{"compound": "BiNaSe2", "space_group": "R-3m, no. 166", "method": "r2SCAN", "electronic contribution to the dielectric constant from r2SCAN": 9.29}
{"compound": "AlBeLa3O7", "space_group": "P6_3, no. 173", "method": "r2SCAN", "G-modulus [GPa]": 57, "Young's modulus [GPa]": 146}
{"compound": "PdNbTe4", "space_group": "P4/mcc, no. 124", "system": "neutral missing Nb atom, under niobium-rich conditions", "method": "r2SCAN+rVV10", "E_form [eV]": 2.06}
{"compound": "LiY4Si3", "space_group": "I4/mcm", "method": "r2SCAN", "G-modulus [GPa]": 43, "Young's modulus [GPa]": 106}